We ran PBE+D4 on O-site N (next to 2 Ga) in rhombohedral InGaO3 (R32) (1 in 24) (remark: doubtful: it includes the strain energy of another functional's geometry) and found that its ΔE_sub is 4.59 eV.
We ran PBE+D3(BJ) on S-site Br (3-fold site) in monoclinic antimony trisulfide (C2/m) (1 in 18) and found that its ΔE_sub is 0.29 eV.
We ran GGA-PBE on vanadium-site Sn in rhombohedral VInB2O6 (R-3) (1 in 4) and found that its ΔE_sub is 2.60 eV.
When O-site F in α-lithium gallate (1 in 14) is calculated with WC (remark: doubtful: it includes the strain energy of another functional's geometry), the ΔE_sub is 1.54 eV.
We ran GGA-PBE on Cu substituting for Zn (site 1 of 3) in Cd3Zn3S5Te (P3m1) (1 in 9) (remark: doubtful) and found that its ΔE_sub is 1.56 eV.
When In substituting for W in NbWSe2Te2 (P3m1) (1 in 4) is calculated with r²SCAN (remark: doubtful: it includes the strain energy of another functional's geometry), the ΔE_sub is 2.49 eV.
When Te-site Br in tetragonal LiSbTe2 (P-42_1m) (1 in 16) is calculated with GGA-PBEsol (remark: doubtful), the ΔE_sub is -0.83 eV.
We ran GGA-PBEsol on N-site C (site 6 of 6) in trigonal InAl5N6 (P3m1) (1 in 24) and found that its ΔE_sub is 3.56 eV.
We ran BLYP+D3 on Rb-site Ba in cubic rubidium cadmium fluoride (1 in 8) (remark: doubtful) and found that its ΔE_sub is -1.06 eV.
When Mg substituting for Fe in Fe2TeSO8F2 (C2) (1 in 4) is calculated with r²SCAN+rVV10 (remark: doubtful: it includes the strain energy of another functional's geometry), the ΔE_sub is -1.59 eV.
When Sn-site Bi (next to 4 Ge) in trigonal ordered Sn0.5Ge0.25Si0.25 (P3m1) (1 in 16) is calculated with GGA-PBE (remark: doubtful: it includes the strain energy of another functional's geometry), the ΔE_sub is 0.66 eV.
We ran GGA-PBEsol on O substituting for B in CrB (Cmcm) (1 in 12) and found that its ΔE_sub is 0.73 eV.
We ran GGA-PBE on Zn-site Li in zincblende zinc telluride (1 in 16) and found that its ΔE_sub is -0.13 eV.
We ran SevenNet-0 (machine-learned potential) on In-site Pb in rhombohedral CdInAlO4 (R3m) (under +1.5% of biaxial strain in the (0001) plane (on the ordered crystal's own axes), 1 in 4) and found that its ΔE_sub is 2.19 eV.
When Ge substituting for P (next to 1 Al, 2 B and 1 P) in AlBP2 (C2/m) (1 in 24) is calculated with r²SCAN+rVV10, the ΔE_sub is 0.93 eV.
We ran LDA on B-site C in alpha-molybdenum diboride (P6/mmm) (1 in 16) (remark: doubtful: it includes the strain energy of another functional's geometry) and found that its ΔE_sub is 2.06 eV.
We ran vdW-DF-C09 on Al-site Mg in trigonal AlBN2 (P3m1) (1 in 9) (remark: doubtful: it includes the strain energy of another functional's geometry) and found that its ΔE_sub is 3.54 eV.
When I-site Se (site 1 of 5) in trigonal Pb3BrI5 (P3m1) (1 in 20) is calculated with optB88-vdW (remark: doubtful: it includes the strain energy of another functional's geometry), the ΔE_sub is 1.97 eV.
When Zr-site Hf (next to 3 C and 3 N) in rhombohedral Zr4CN3 (R-3m) (1 in 16) is calculated with r²SCAN+rVV10 (remark: doubtful: it includes the strain energy of another functional's geometry), the ΔE_sub is -0.12 eV.
When P-site Se in monoclinic Cs2TiPS (P2/m) (1 in 5) is calculated with PET-OMat-S (machine-learned potential), the ΔE_sub is -0.82 eV.
We ran SevenNet-0 (machine-learned potential) on Si-site Ga in rhombohedral Ca2Mg3Si (R-3m) (1 in 4) and found that its ΔE_sub is -0.21 eV.
When Si-site P (site 1 of 7) in monoclinic ordered Ge0.125Si0.875 (Pm) (1 in 28) is calculated with LDA (remark: doubtful: it includes the strain energy of another functional's geometry), the ΔE_sub is 0.23 eV.
When Sn-site In in tetragonal Na3Sn (I4/mmm) (1 in 8) is calculated with PET-OMat-S (machine-learned potential), the ΔE_sub is 0.37 eV.
We ran RPBE on I-site S in trigonal Sr2H3I (P-3m1) (1 in 4) (remark: doubtful: it includes the strain energy of another functional's geometry) and found that its ΔE_sub is 1.03 eV.
We ran vdW-DF-C09 on N substituting for S (site 4 of 4) in TaWS4 (P-3m1) (1 in 24) (remark: doubtful: it includes the strain energy of another functional's geometry) and found that its ΔE_sub is 1.01 eV.
We ran RPBE on O-site Cl (next to 2 Ta) in orthorhombic Ba2ScTaO6 (Amm2) (1 in 18) (remark: doubtful: it includes the strain energy of another functional's geometry) and found that its ΔE_sub is 3.30 eV.
When Ga substituting for Hg (site 1 of 2) in MgHg4Te5 (F222) (1 in 12) is calculated with r²SCAN (remark: doubtful: it includes the strain energy of another functional's geometry), the ΔE_sub is 0.19 eV.
When Ge-site Sb in trigonal zinc germanium nitride (P3m1) (1 in 9) is calculated with r²SCAN, the ΔE_sub is 2.41 eV.
When Sr-site Ca in hexagonal strontium digallide (P6/mmm) (1 in 8) is calculated with PET-MAD-S 1.6 (machine-learned potential), the ΔE_sub is 0.09 eV.
When Si-site In in orthorhombic nickel disilicide (Immm) (under +2% of biaxial strain in the (110) plane, 1 in 16) is calculated with PET-OMAD-S (machine-learned potential), the ΔE_sub is 0.85 eV.
We ran LDA on Co-site Au (site 4 of 4) in rhombohedral ordered CoGe0.125Si0.875 (R3) (1 in 16) (remark: doubtful: it includes the strain energy of another functional's geometry) and found that its ΔE_sub is 2.82 eV.
When Te substituting for P in LaRu2P2 (I4/mmm) (1 in 10) is calculated with r²SCAN, the ΔE_sub is 1.71 eV.